Computed values

crystal, case, functional, remark, result
the reaction SiH3SiHSiH3* → SiH3SiH* + SiH3* on Si-terminated Mo3Si(110), -, harmonic transition-state theory on r²SCAN+rVV10//rev-vdW-DF2, the same calculation in rev-vdW-DF2 missed its lab check on barriers; an adsorbate has partly split, "log10 k_fwd (s⁻¹) at 200 °C 8.6; log10 k_fwd (s⁻¹) at 300 °C 9.4; log10 k_fwd (s⁻¹) at 400 °C 9.9; log₁₀(k_−1/s⁻¹), reverse step, per site with θ = 1 for each reacting adsorbate, T = 300 °C 2.1"
surface reaction NH3(ads) + Br(ads) → NH2(ads) + HBr(ads) on N-terminated ε-TaN(10-11), -, harmonic transition-state theory on optB88-vdW//rev-vdW-DF2, "the same calculation in rev-vdW-DF2 missed its lab check on barriers; probably too high; only an estimate, as no saddle converged", "log10(kf/s⁻¹) at 200 °C, per site at unit coverages -5.7; log10(kf/s⁻¹) at 300 °C, per site at unit coverages -2.2; log10(kf/s⁻¹) at 400 °C, per site at unit coverages 0.2; log₁₀(k_−1/s⁻¹), reverse step, per site with θ = 1 for each reacting adsorbate, T = 300 °C 10.1"
bond scission of adsorbed CH3C(O)O that gives CH2C(O)O* and H* on rhodium (111), -, harmonic transition-state theory on RPBE//rev-vdW-DF2, -, "log10 k_fwd (s⁻¹) at 200 °C -1.2; log10 k_fwd (s⁻¹) at 300 °C 1.2; log10 k_fwd (s⁻¹) at 400 °C 2.9; log₁₀(k_−1/s⁻¹), reverse step, per site with θ = 1 for each reacting adsorbate, T = 300 °C 8.3"
reaction Al(CH3CH(CH2)CH3)3* + Ni(tmeda)Cl2* → Al(CH3CH(CH2)CH3)3Cl* + Ni(tmeda)Cl* on Al/Ni-terminated NiAl(110), tmeda: tetramethylethylenediamine, harmonic transition-state theory on rev-vdW-DF2, "this method missed its lab check on barriers; only an estimate, as no saddle converged", "log10(kf/s⁻¹) at 200 °C, per site at unit coverages 10.5; log10(kf/s⁻¹) at 300 °C, per site at unit coverages 10.7; log10(kf/s⁻¹) at 400 °C, per site at unit coverages 10.8; log₁₀(k_−1/s⁻¹), reverse step, per site with θ = 1 for each reacting adsorbate, T = 300 °C 3.9"
the reaction Ir(C2H4)(CO)3* → Ir(CO)3* + C2H4* on Ir(111), -, harmonic transition-state theory on RPBE//rev-vdW-DF2, a ligand is bound by another atom than usual; an earlier saddle may be higher, log10 k_fwd (s⁻¹) at 200 °C 3.3; log10 k_fwd (s⁻¹) at 300 °C 5.1; log10 k_fwd (s⁻¹) at 400 °C 6.5
the reaction SiBrI* → SiBr* + I* on Si-terminated C54-TiSi2(111), -, harmonic transition-state theory on rev-vdW-DF2, "this method missed its lab check on barriers; no saddle, as the path falls straight to the products", "log10 k_fwd (s⁻¹) at 200 °C 9.6; log10 k_fwd (s⁻¹) at 300 °C 10.2; log10 k_fwd (s⁻¹) at 400 °C 10.6; log₁₀(k_−1/s⁻¹), reverse step, per site with θ = 1 for each reacting adsorbate, T = 300 °C 8.9"
bond scission of adsorbed AlHF2 that gives AlHF* and F* on molybdenum (110), -, harmonic transition-state theory on rev-vdW-DF2, this method missed its lab check on barriers; a bond is so stretched that an adsorbate may be little more than its pieces, log10 k_fwd (s⁻¹) at 200 °C 7.1; log10 k_fwd (s⁻¹) at 300 °C 8.2; log10 k_fwd (s⁻¹) at 400 °C 8.9
the reaction SiH2Br* → SiH2* + Br* on Si-terminated tetragonal WSi2(112), -, harmonic transition-state theory on rev-vdW-DF2, this method missed its lab check on barriers, "log10 k_fwd (s⁻¹) at 200 °C 8.0; log10 k_fwd (s⁻¹) at 300 °C 8.8; log10 k_fwd (s⁻¹) at 400 °C 9.3; log₁₀(k_−1/s⁻¹), reverse step, per site with θ = 1 for each reacting adsorbate, T = 300 °C 4.1"
H transfer from adsorbed cyclo[CH(SiH2)CHCHCHCH] to the Si-terminated tetragonal MoSi2(112) surface to form adsorbed cyclo[CH(SiH)CHCHCHCH], -, harmonic transition-state theory on r²SCAN+rVV10//rev-vdW-DF2, the same calculation in rev-vdW-DF2 missed its lab check on barriers; the surface itself rearranges; the saddle has no imaginary mode on a rigid slab, "log10 k_fwd (s⁻¹) at 200 °C 7.3; log10 k_fwd (s⁻¹) at 300 °C 8.4; log10 k_fwd (s⁻¹) at 400 °C 9.2; log₁₀(k_−1/s⁻¹), reverse step, per site with θ = 1 for each reacting adsorbate, T = 300 °C 7.1"
reaction Pt(acac)* → Pt* + acac* on Si-terminated PtSi(011) (axes b < a < c), acac: acetylacetonate, harmonic transition-state theory on r²SCAN+rVV10//rev-vdW-DF2, the same calculation in rev-vdW-DF2 missed its lab check on barriers, "log10 k_fwd (s⁻¹) at 200 °C 6.8; log10 k_fwd (s⁻¹) at 300 °C 7.9; log10 k_fwd (s⁻¹) at 400 °C 8.7; log₁₀(k_−1/s⁻¹), reverse step, per site with θ = 1 for each reacting adsorbate, T = 300 °C 10.5"
N2H4* + Cl* → NH2NH* + HCl* on Ni(111), -, harmonic transition-state theory on optB88-vdW//rev-vdW-DF2, "the same calculation in rev-vdW-DF2 missed its lab check on barriers; probably too high; only an estimate, as no saddle converged", "log10(kf/s⁻¹) at 200 °C, per site at unit coverages 1.3; log10(kf/s⁻¹) at 300 °C, per site at unit coverages 3.6; log10(kf/s⁻¹) at 400 °C, per site at unit coverages 5.2; log₁₀(k_−1/s⁻¹), reverse step, per site with θ = 1 for each reacting adsorbate, T = 300 °C 10.9"
the reaction NH2NH* → NH2* + NH* on Ru(10-11), -, harmonic transition-state theory on optB88-vdW//rev-vdW-DF2, the same calculation in rev-vdW-DF2 missed its lab check on barriers, "log10 k_fwd (s⁻¹) at 200 °C 9.3; log10 k_fwd (s⁻¹) at 300 °C 10.0; log10 k_fwd (s⁻¹) at 400 °C 10.6; log₁₀(k_−1/s⁻¹), reverse step, per site with θ = 1 for each reacting adsorbate, T = 300 °C -7.2"
the reaction Al(CH3)2Cl2* → Al(CH3)2Cl* + Cl* on Al/Rh-terminated RhAl(110), -, harmonic transition-state theory on RPBE//rev-vdW-DF2, no saddle was found on the path, "log10 k_fwd (s⁻¹) at 200 °C 6.7; log10 k_fwd (s⁻¹) at 300 °C 7.7; log10 k_fwd (s⁻¹) at 400 °C 8.3; log₁₀(k_−1/s⁻¹), reverse step, per site with θ = 1 for each reacting adsorbate, T = 300 °C 7.1"
the reaction CH3C(CH2)NH2* → CH3C(CH2)NH* + H* on Cu(111), -, harmonic transition-state theory on r²SCAN+rVV10//rev-vdW-DF2, the same calculation in rev-vdW-DF2 missed its lab check on barriers, "log10 k_fwd (s⁻¹) at 200 °C 2.0; log10 k_fwd (s⁻¹) at 300 °C 3.9; log10 k_fwd (s⁻¹) at 400 °C 5.2; log₁₀(k_−1/s⁻¹), reverse step, per site with θ = 1 for each reacting adsorbate, T = 300 °C 3.8; log₁₀ of the surface reaction probability per collision from the gas phase at 300 °C -3.7"
the reaction HCHO* → CH2* + O* on Sc/Si-terminated ScSi(010) (axes c < a < b), -, harmonic transition-state theory on RPBE//rev-vdW-DF2, -, log10 k_fwd (s⁻¹) at 200 °C 0.2; log10 k_fwd (s⁻¹) at 300 °C 2.5; log10 k_fwd (s⁻¹) at 400 °C 4.1; log₁₀ of the surface reaction probability per collision from the gas phase at 300 °C -0.6
MoO(HCl)(NH2)Cl2* → MoO(NH2)Cl2* + HCl* on the Mo/N-terminated β-Mo2N(001) surface, -, harmonic transition-state theory on RPBE//rev-vdW-DF2, the saddle is mainly another motion than the bond's breaking, "log10 k_fwd (s⁻¹) at 200 °C 9.3; log10 k_fwd (s⁻¹) at 300 °C 10.2; log10 k_fwd (s⁻¹) at 400 °C 10.8; log₁₀(k_−1/s⁻¹), reverse step, per site with θ = 1 for each reacting adsorbate, T = 300 °C 9.9"
dissociation of adsorbed C2H6 into adsorbed C2H5 and H on the Si/Ti-terminated Ti5Si3(0001) surface, -, harmonic transition-state theory on r²SCAN+rVV10//rev-vdW-DF2, "the same calculation in rev-vdW-DF2 missed its lab check on barriers; run without spin, with rev-vdW-DF2's change with spin added; the program warned about an electronic state", "log10 k_fwd (s⁻¹) at 200 °C 9.6; log10 k_fwd (s⁻¹) at 300 °C 10.0; log10 k_fwd (s⁻¹) at 400 °C 10.2; log₁₀(k_−1/s⁻¹), reverse step, per site with θ = 1 for each reacting adsorbate, T = 300 °C -7.1; log₁₀ of the surface reaction probability per collision from the gas phase at 300 °C -1.6"
"COOH* → CO* + OH* on Si-terminated RhSi(011) (MnP-type, b < a < c)", -, harmonic transition-state theory on r²SCAN+rVV10//rev-vdW-DF2, the same calculation in rev-vdW-DF2 missed its lab check on barriers; the saddle is mainly another motion than the bond's breaking, "log10 k_fwd (s⁻¹) at 200 °C 3.2; log10 k_fwd (s⁻¹) at 300 °C 5.0; log10 k_fwd (s⁻¹) at 400 °C 6.2; log₁₀(k_−1/s⁻¹), reverse step, per site with θ = 1 for each reacting adsorbate, T = 300 °C -4.2"
AlH(CH3)I* → Al(CH3)I* + H* on the Al-terminated θ-CuAl2(001) surface, -, harmonic transition-state theory on optB88-vdW//rev-vdW-DF2, the same calculation in rev-vdW-DF2 missed its lab check on barriers, "log10 k_fwd (s⁻¹) at 200 °C 8.8; log10 k_fwd (s⁻¹) at 300 °C 9.6; log10 k_fwd (s⁻¹) at 400 °C 10.1; log₁₀(k_−1/s⁻¹), reverse step, per site with θ = 1 for each reacting adsorbate, T = 300 °C 10.3; log₁₀ of the surface reaction probability per collision from the gas phase at 300 °C 0.0"
TaBr3_ads → TaBr2_ads + Br_ads on silicon-terminated TaSi2(10-12), -, harmonic transition-state theory on r²SCAN+rVV10//rev-vdW-DF2, the same calculation in rev-vdW-DF2 missed its lab check on barriers; the surface itself rearranges, log10 k_fwd (s⁻¹) at 200 °C 8.6; log10 k_fwd (s⁻¹) at 300 °C 9.3; log10 k_fwd (s⁻¹) at 400 °C 9.8
reaction IrCp(CO)* → Ir(CO)* + (Cp)* on Si-terminated IrSi(011) (axes b < a < c), -, harmonic transition-state theory on RPBE//rev-vdW-DF2, -, "log10 k_fwd (s⁻¹) at 200 °C 11.3; log10 k_fwd (s⁻¹) at 300 °C 11.6; log10 k_fwd (s⁻¹) at 400 °C 11.8; log₁₀(k_−1/s⁻¹), reverse step, per site with θ = 1 for each reacting adsorbate, T = 300 °C 6.8"
Al(CH3)3* + TiBr4* -> Al(CH3)3Br* + TiBr3* on γ-TiAl(110) with Al termination, -, harmonic transition-state theory on rev-vdW-DF2, "this method missed its lab check on barriers; the path may rise further; a much lower path may exist; only an estimate, as no saddle converged", "log10(kf/s⁻¹) at 200 °C, per site at unit coverages -15.6; log10(kf/s⁻¹) at 300 °C, per site at unit coverages -10.7; log10(kf/s⁻¹) at 400 °C, per site at unit coverages -7.3; log₁₀(k_−1/s⁻¹), reverse step, per site with θ = 1 for each reacting adsorbate, T = 300 °C -7.3"
reaction H2* → 2 H* on Ni/Si-terminated NiSi(111) precovered with 5.2 H per nm², periodic surface cell of 1.16 square nanometres, harmonic transition-state theory on optB88-vdW//rev-vdW-DF2, "the same calculation in rev-vdW-DF2 missed its lab check on clean surfaces' barriers; the layer rearranges into a higher form than its reference, and a lower one may exist; the search may have missed a lower arrangement of the layer", "log10 k_fwd (s⁻¹) at 200 °C 7.0; log10 k_fwd (s⁻¹) at 300 °C 8.1; log10 k_fwd (s⁻¹) at 400 °C 8.9; log₁₀(k_−1/s⁻¹), reverse step, per site with θ = 1 for each reacting adsorbate, T = 300 °C 8.4; log10 γ (reaction probability per gas-phase collision with the surface, no blocking by the layer, 300 °C) -7.1"
dissociation of adsorbed CH3NH2 into adsorbed CH2NH2 and H on the Al/Ir-terminated IrAl(110) surface, -, harmonic transition-state theory on optB88-vdW//rev-vdW-DF2, the same calculation in rev-vdW-DF2 missed its lab check on barriers, "log10 k_fwd (s⁻¹) at 200 °C 3.9; log10 k_fwd (s⁻¹) at 300 °C 5.4; log10 k_fwd (s⁻¹) at 400 °C 6.4; log₁₀(k_−1/s⁻¹), reverse step, per site with θ = 1 for each reacting adsorbate, T = 300 °C 2.9; log₁₀ of the surface reaction probability per collision from the gas phase at 300 °C -2.6"
the reaction AlBrI2* → AlBrI* + I* on Al-terminated Al3Ta(110), -, harmonic transition-state theory on r²SCAN+rVV10//rev-vdW-DF2, the same calculation in rev-vdW-DF2 missed its lab check on barriers, "log10 k_fwd (s⁻¹) at 200 °C 8.3; log10 k_fwd (s⁻¹) at 300 °C 9.0; log10 k_fwd (s⁻¹) at 400 °C 9.5; log₁₀(k_−1/s⁻¹), reverse step, per site with θ = 1 for each reacting adsorbate, T = 300 °C 11.4; log₁₀ of the surface reaction probability per collision from the gas phase at 300 °C 0.0"
Ti(CH2)_ads → Ti_ads + CH2_ads step on the Al-terminated Al3Ti(110) surface, -, harmonic transition-state theory on optB88-vdW//rev-vdW-DF2, the same calculation in rev-vdW-DF2 missed its lab check on barriers; the program warned about an electronic state, "log10 k_fwd (s⁻¹) at 200 °C 5.7; log10 k_fwd (s⁻¹) at 300 °C 7.0; log10 k_fwd (s⁻¹) at 400 °C 7.9; log₁₀(k_−1/s⁻¹), reverse step, per site with θ = 1 for each reacting adsorbate, T = 300 °C 11.5"
reaction Al(N(CH3)2)(CH3)* → Al(N(CH3)2)* + CH3* on Al/Sc-terminated Al3Sc(111), -, harmonic transition-state theory on rev-vdW-DF2, this method missed its lab check on barriers, "log10 k_fwd (s⁻¹) at 200 °C -0.8; log10 k_fwd (s⁻¹) at 300 °C 1.6; log10 k_fwd (s⁻¹) at 400 °C 3.3; log₁₀(k_−1/s⁻¹), reverse step, per site with θ = 1 for each reacting adsorbate, T = 300 °C 6.5"
dissociation of adsorbed SiH2Cl2 into adsorbed SiH2Cl and Cl on the Co/Si-terminated CoSi(100) surface, -, harmonic transition-state theory on r²SCAN+rVV10//rev-vdW-DF2, the same calculation in rev-vdW-DF2 missed its lab check on barriers; it probably has a faster way to split; the slab's lower magnetic state isn't used, "log10 k_fwd (s⁻¹) at 200 °C 8.1; log10 k_fwd (s⁻¹) at 300 °C 9.0; log10 k_fwd (s⁻¹) at 400 °C 9.6; log₁₀(k_−1/s⁻¹), reverse step, per site with θ = 1 for each reacting adsorbate, T = 300 °C 6.6; log₁₀ of the surface reaction probability per collision from the gas phase at 300 °C 0.0"
splitting of Ru(PF3)2* into Ru(PF3)* and PF3* on the RuAl(100) surface with aluminum as the outermost layer, -, harmonic transition-state theory on r²SCAN+rVV10//rev-vdW-DF2, the same calculation in rev-vdW-DF2 missed its lab check on barriers, log10 k_fwd (s⁻¹) at 200 °C -10.4; log10 k_fwd (s⁻¹) at 300 °C -6.1; log10 k_fwd (s⁻¹) at 400 °C -3.1